First-principles data

HSE06 ΔSCF predicts that an O atom (bonded to 2 Si at 1.60 to 1.63 Å with an angle of 143°; 2.6 Å from the defect's centre; 1.3 Å into the Si0.5Ge0.5 from the interface) at interstitial H (charge +1; 1.8 Å into the Si0.5Ge0.5 from the interface) in a stack of SiO₂ on Si₀.₅Ge₀.₅(001) biaxially strained to the Si lattice constant (remark: atoms' shifts narrowly missed their lab check; one small model of the interface; the alloy is an ordered stand-in; includes a wider rearrangement of the stack; includes this model's interface dipole) has a core-level O 1s binding-energy shift (relative to the mean line inside the amorphous SiO2 without the defect) of -0.77 eV. r2SCAN+rVV10 gives OSi2≡Si• centre near the SiO₂ interface on Si(001) (model 3) (0.7 Å into the Si from interface 2, total charge 0, reaction: Si-H + H′2 → Si-H′ + HH′) (remark: one path at one site in one model; the products have a lower arrangement; the same calculation in HSE06 missed its lab check) an energy of the final state relative to the neutral passivated site alone and H2 in the gas of 0.77 eV. DD-PBE0 on HSE06 geometries predicts that N replacing O complexed with a Si-on-Hf antisite defect in zircon-type HfSiO₄ (charge 0, spin 1/2, about Cs symmetry, nucleus: Si with 5 O at 1.80 to 2.00 Å, 1 N at 1.93 Å and 1 Si at 2.61 Å, part of the defect, 1.93 Å from the atom with the most spin) (remark: the isotropic part lacks core polarization) has an isotropic ²⁹Si hyperfine coupling a of 44.4 MHz and an axial ²⁹Si hyperfine coupling b (A∥ = a + 2b) of 1.13 MHz. r2SCAN+rVV10 predicts that Sn(NMe2)4 adsorbed on bare monoclinic HfO2(001) (adsorbed without dissociation, 0.95/nm²) (remark: the clean slab may have lower forms) has a net Bader charge on the adsorbate of 0.12 e and a vacuum level shift on adsorption of -0.82 eV. r2SCAN+rVV10 gives the reaction YCl3* + CO(g) → YCl3(CO)* at a top Y atom (originally bonded to 5 O) on pristine bixbyite Y₂O₃(111) surface (1.94 nm² surface cell) (remark: not checked against measurements; a state may be metastable) a reaction energy of the ligand's uptake of 0.27 eV. r2SCAN with half a core hole predicts that an O atom (neighbours Ga at 1.87 Å (which has 4 O), Zn at 1.89 Å (4 O), In at 2.15 Å (6 O), In at 2.20 Å (6 O); 3.97 Å from the defect) at an O vacancy (charge 0; the missing O was bonded to 1 In and 2 Ga; nearest metals In at 1.3 Å, Ga at 1.8 Å, Ga at 2.4 Å, In at 3.3 Å and Zn at 3.5 Å) in amorphous multicomponent oxide with In, Ga and Zn cations in a mole ratio of 2:3:1 (broadening of 1 eV, energy axis shifted so the ZnO peak matches experiment) (remark: such values missed their lab check; a learned potential made the glass) has an onset of the O K-edge absorption (where the cross-section reaches 0.25 Mb) of 532.68 eV, a centroid of the O K-edge absorption (over 528 to 548 eV) of 539.31 eV, a peak energy of the O K-edge absorption (1st of 2 peaks) of 536.6 eV and a peak energy of the O K-edge absorption (2nd of 2 peaks) of 539.5 eV. HSE06 on r2SCAN geometries gives an O atom (neighbours In at 2.15 Å (which has 6 O), In at 2.15 Å (5 O), In at 2.21 Å (6 O), In at 2.38 Å (4 O); 3.65 Å from the defect) at an O vacancy holding one H (charge 0; as H on metal; the missing O was bonded to 2 In and 2 Zn; nearest metals Zn at 1.9 Å, In at 2.3 Å, In at 2.3 Å, Zn at 2.5 Å and Zn at 3.1 Å) in amorphous In-Ga-Zn oxide (In:Ga:Zn = 3:1:1) (remark: not checked against measurements; a learned potential made the glass; it may ionize in a larger cell; this form is never the stable one in HSE06) an isotropic ¹⁷O hyperfine coupling of -50.6 MHz, a principal ¹⁷O hyperfine value (smallest in size) of -45.2 MHz, a principal ¹⁷O hyperfine value (middle in size) of -45.3 MHz and a principal ¹⁷O hyperfine value (largest in size) of -61.2 MHz. rev-vdW-DF2//r2SCAN+rVV10 gives the etch step CF4(g) → CF3 (on 1 Ni) + F (on 3 Ni) (CF4 breaking its C-F bond) on pristine Ni(111) surface (0.83 nm² surface cell) (remark: not checked against measurements) an adsorption energy before reaction (negative if bound) of -0.13 eV and a reaction energy (from the separated reactants to the product) of -0.23 eV. RPBE//rev-vdW-DF2 predicts that O₂* → 2 O* on EtCp-precovered Ir(211) (1.6 EtCp/nm²) (surface cell area 1.82 nm²) (remark: no saddle was found on the path) has an energy of the proposed path's top above the separately adsorbed products of 2.84 eV and an energy of the proposed path's top relative to the gas-phase reactant of -2.04 eV. B2GP-PLYP-D3(BJ)//ωB97X-D3(BJ) predicts that the Cr(CO)₄⁻ + H₂O⁺ ion-pair channel of gas-phase Cr(CO)₄(OH₂) under electron impact (remark: not checked against measurements; spin-contaminated) has a thermochemical threshold energy at 0 K of 11.96 eV. HSE predicts that Al on C's site in 4H-SiC in P63mc (on the hexagonal site of C, net spin 1 μB at charge 0 and 0 μB at charge -1, in a metastable form at charge -1) (remark: the same atoms are lower as another defect; such energies were too low in their lab check) has a vertical emission energy if radiative (electron capture at charge 0) of 0.93 eV, a vertical photoionization energy (electron release from charge -1) of 1.65 eV, a vertical emission energy if radiative (hole capture at charge -1) of 1.49 eV and a vertical photoionization energy (hole release from charge 0) of 2.21 eV. HSE gives an H2O impurity (one molecule, intact or as two OH) in amorphous 1:1:4 In-Ga-Zn oxide (at a site beside a void where it rests at charge 0 as two hydroxyls, with O bonded to Zn at 2.06 Å, Zn at 2.14 Å, In at 2.20 Å, and O bonded to Zn at 2.06 Å, In at 2.20 Å) (remark: a learned potential made the glass; not checked against measurements, and a related check on crystals missed; one site in one model; includes a lasting rearrangement of the glass) an energy as two hydroxyls less that as the whole molecule of -1.32 eV. HSE06 on r2SCAN+rVV10 geometries predicts that AlN:Zn,Mo (25 and 8.33 cat%, respectively), layered hexagonal structure with the layers fixed flat (fully relaxed, single Al₃₂Zn₁₂Mo₄N₄₈ SQS) (remark: this method missed its lab check; a structure wasn't relaxed in its final electronic state; an electronic state is unsure; a structure has almost no gap, so the k-mesh may be too coarse) has a calculated band gap (counting any defect levels) of 0.4 eV. RPBE//rev-vdW-DF2 gives the SiH₂Cl₂* → SiH₂Cl* + Cl* step on Si-terminated Mo₃Si(110) at a PF₃ precoverage of 3.7 nm⁻² (surface cell area 1.35 nm²) (remark: the layer rearranges into a higher form than its reference, and a lower one may exist; an adsorbed state may be short-lived; the reactant is unbound in this method, so this means little) an activation barrier from the adsorbed reactant of 0.79 eV. r²SCAN gives a Zn atom (bonded to 3 O; to 4 O without the defect; 1.81 Å from the defect) at an O vacancy (charge 0; the missing O was bonded to 1 Ga and 2 Zn; nearest metals Ga at 1.4 Å, Zn at 1.5 Å, Zn at 1.8 Å, Ga at 3.3 Å and Ga at 3.4 Å) in non-crystalline Ga-Zn oxide of metal composition Ga:Zn = 1:1 (remark: not checked against measurements; a learned potential made the glass; with the core hole its sign may differ) an initial-state Zn 1s binding-energy shift (relative to its element's mean in the defect-free film) of 0.61 eV and an initial-state Zn 1s binding-energy shift (relative to the same atom without the defect) of 0.84 eV. harmonic transition-state theory on r2SCAN+rVV10//rev-vdW-DF2 gives H₂O₂* dissociation to 2 OH* on the Rh(111) surface covered with 9.9 CO per nm² (surface cell area 1.01 nm²) (remark: the same calculation in rev-vdW-DF2 missed its lab check on clean surfaces' barriers; any barrier to entering the layer is left out; the slab's lower magnetic state isn't used) a log10 of the reaction probability per collision from the gas (300 °C, if the layer doesn't block it) of 0.0. r2SCAN ΔSCF on r2SCAN+rVV10 geometries predicts that a surface Al atom (bonded to 3 N, and to N of the adsorbate; level with the adsorbate-free surface's top heavy atom; one of 3 alike) beside the adsorbed product of the step Ti(NMe2)4 → Ti(NMe2)3* + NMe2* on clean AlN(101̄0) slab (adsorbed at a surface density of 1.08 × 10¹⁴ per cm²) (remark: its lab check passed, but had no case like this; its calibration, in a metal, may not carry over; the product may have lower forms) has a core-level Al 2p3/2 binding energy (from the vacuum level of the adsorbate-free surface, calibrated to one measured line) of 77.90 eV. r2SCAN ΔSCF gives In replacing Zn complexed with N replacing Se in ZnSe (charge 0, atom: Zn with 1 N at 1.99 Å and 3 Se at 2.51 to 2.54 Å, 2.0 Å from the defect) (remark: such values missed their lab check, which had only other elements) a core-level Zn 2p binding-energy shift (relative to the perfect crystal) of -0.25 eV, an initial-state part of the Zn 2p shift (relative to the perfect crystal) of -0.33 eV and a final-state (screening) part of the Zn 2p shift (relative to the perfect crystal) of 0.08 eV. rev-vdW-DF2 gives NiCl adsorbed on Al/Ni-terminated NiAl(110) precovered with 7.5 Cl per nm² (0.94 nm² cell) a shortest bond from adsorbate Ni to surface Ni of 2.27 Å, a shortest bond from adsorbate Ni to surface Al of 2.32 Å and a Ni-Cl bond length within the adsorbate of 2.07 Å. PBEsol on HSE06 geometries predicts that B replacing Mg complexed with N replacing O in MgO (charge +1, spin 1/2, about Cs symmetry, nucleus: O with 5 Mg at 1.99 to 2.06 Å, 2.9 Å from the atom with the most spin, mean of 2 alike) (remark: this charge is never the stable one) has an isotropic ¹⁷O hyperfine coupling a of -3.15 MHz, an axial ¹⁷O hyperfine coupling b (A∥ = a + 2b) of -8.86 MHz, a quadrupole coupling eQVzz/h of ¹⁷O of 0.58 MHz and a net spin on the atom (in its Voronoi cell) of 0.056 electrons. LAK on r2SCAN geometries gives an O atom (bonded to 3 Ga; 2.50 Å from the defect) at interstitial H (charge -1; as a hydroxyl; nearest metals Ga at 2.4 Å, Ga at 2.4 Å, Ga at 2.5 Å, Ga at 3.0 Å and Ga at 3.2 Å) in amorphous Ga2O3 (remark: such values missed their lab check; a learned potential made the glass; metals trap two of the electrons) a quadrupole coupling C_Q of ¹⁷O of 3.80 MHz. optB88-vdW//rev-vdW-DF2 gives the reaction SiICH3* → CH3* + SiI* on Si/Ti-terminated C54-TiSi2(131) (axes a < b < c) (remark: the same calculation in rev-vdW-DF2 missed its lab check) an activation barrier from the adsorbed reactant of 1.40 eV. r²SCAN gives a Zn atom (bonded to 3 O; 3.08 Å from the defect) at interstitial H (charge +1; as a hydroxyl; nearest metals Zn at 2.4 Å, Zn at 2.4 Å, In at 2.5 Å, In at 2.6 Å and In at 2.7 Å) in amorphous multicomponent oxide with In, Ga and Zn cations in a mole ratio of 2:1:3 (remark: not checked against measurements; a learned potential made the glass; without the cell's charged background, about 0.2 eV higher per unit of positive charge; with the core hole its sign may differ) an initial-state Zn 1s binding-energy shift (relative to its element's mean in the defect-free film) of 0.72 eV and an initial-state Zn 1s binding-energy shift (relative to the same atom without the defect) of -0.02 eV. r2SCAN+rVV10 gives a gain peak (mostly the O-H stretch of hydrogen-bonded OH bonded to Si; the lower in wavenumber of 2 such) in the infrared difference spectrum (after less before, reacting groups only, field normal to the surface, 20 cm-1 line width) of the step O-H* + SiMe3(NMe2) → O-SiMe3* + HNMe2 on α-quartz SiO2(0001) with 9.7 geminal silanols per nm² (1.4 nm² cell) (remark: such values missed their lab check in r2SCAN+rVV10; the product may have lower forms) a harmonic wavenumber of 3338 cm-1. r²SCAN predicts that an O atom (bonded to 1 Ga and 3 Zn at 1.88 to 2.17 Å) in non-crystalline Ga-Zn oxide of metal composition Ga:Zn = 1:2 (quenched sample no. 3, free of defects) (remark: such values missed their lab check; a learned potential made the glass) has a quadrupole coupling C_Q of ¹⁷O of 4.88 MHz and a field-gradient asymmetry η of 0.35. PBE0-D3(BJ)//ωB97X-D3(BJ) predicts that Ru(cymene)(chd) + CH₃ → Ru(cyclo[C(CH(CH₂)(CH₃))CHCHC(CH₃)CHCH])(chd) + CH₄ in the gas phase (chd: 1,3-cyclohexadiene, cymene: p-cymene) (remark: the same calculation in ωB97M-V missed its lab check on activation energies) has an activation enthalpy at 298 K (from separated reactants, doublet path) of 39.1 kJ/mol. RPBE//rev-vdW-DF2 gives N₂H₄* dissociation to 2 NH₂* on the Mo(110) surface covered with 1.7 C₆H₆ per nm² (surface cell area 1.75 nm²) (remark: any barrier to entering the layer is left out) an energy of the transition state relative to the gas-phase reactant of -0.19 eV. ωB97X-D3(BJ) gives the exit-channel complex of the gas-phase InCl₃ + SiH(CH₃)₃ → InHCl₂ + SiCl(CH₃)₃ ligand exchange (spin singlet) an entropy at 298 K and 1 bar relative to the separated reactants of -146.7 J/(mol K) and a total Hirshfeld charge on the first reactant's atoms of -0.16 e. HSE predicts that a near-interface V_Ga at SiO₂/GaN(11̄00) (GaN side of interface 2, d = 0.6 Å, NN = 3 N + 1 O) (remark: one site in one model) has a net spin moment (charge state +3) of 0.00 μB and a shortest distance across the vacancy, N-N (charge state +3) of 1.09 Å. r2SCAN on HSE06 geometries gives Be replacing B complexed with Be replacing B in h-BN (at the measured lattice, charge 0, spin 1, about C1 symmetry, nucleus: N with 1 B at 1.42 Å and 2 Be at 1.59 to 1.60 Å, with the most spin) (remark: in a test radical the isotropic part was over 25% off the all-electron value) an isotropic ¹⁴N hyperfine coupling a of 19.8 MHz and an axial ¹⁴N hyperfine coupling b (A∥ = a + 2b) of 16.9 MHz. HSE06 on r2SCAN+rVV10 geometries gives monoclinic (P21/c) Hf0.5Zr0.5O2 with Lu on 6.25% of the cation sites and compensating vacancies on 1.56% of the O sites (clamped to the polar phase's (111) plane at +2% biaxial strain, in its own lowest orientation, one quasi-random Hf15Zr15Lu2O63 cell) (remark: not checked against measurements) an energy relative to the polar Pca21 film of -2.0 meV per formula unit. HSE06-D3(BJ)//r2SCAN+rVV10 gives the etch reaction CuBr(s) + 2 pyridine(g) → CuBr(py)2(g) (py = pyridine) of CuBr in its bulk form in F-43m (remark: only r2SCAN+rVV10 has a lab check's verdict) an overall reaction energy per atom removed of 0.33 eV.